{"compound": "SrAgOF", "space_group": "P4/nmm", "method": "PBE", "volume [Å³/atom]": 16.0}
{"compound": "orthorhombic HfTi3N4", "space_group": "Cmmm", "method": "MACE-MPA-0 (machine-learned potential)", "energy of formation [eV/atom]": -1.77}